Calculated properties

## triclinic C2H7N3O2 (space group P-1, no. 2), at 4 GPa
r²SCAN+D3(BJ) results
softest optical mode frequency at q = 0 (negative if unstable): 92.60 1/cm

## Ba3GeBr2 (space group Immm)
PBEsol results
cell volume per atom: 37.1 Å³ per atom

## monoclinic Ag2Al (space group C2/c, no. 15)
LDA results
calculated band gap: 0.00 eV

## tetragonal AgLi2AsTe4 (space group I-42m, no. 121)
HSE06 results
calculated direct band gap: 1.020 eV

## tetragonal Hf4CrCN4 (space group I4mm, no. 107)
r²SCAN results
average DOS within approximately ±0.2 eV of the Fermi level: 0.240 states/eV per atom
spin polarisation near the Fermi level: 10.59 %
largest local magnetic moment (spin contribution): 3.155 μ_B

## cubic indium germanate (In2Ge2O7) (space group Fd-3m, no. 227), +0.75% biaxial strain in the (111) plane
PBEsol results
conduction-band effective mass: 0.18 m₀

## HfPdNiGa (space group F-43m)
MS-B86bl results
cell volume per atom: 14.9 Å³ per atom

## Mn3Ir (space group P63/mmc), at 2 GPa
r²SCAN results
average DOS within approximately ±0.2 eV of the Fermi level: 1.036 states/eV per atom
Hill shear modulus: 175.5 GPa
E_Hill: 447.8 GPa
c11: 549.6 GPa
c12: 228.0 GPa
c13: 200.8 GPa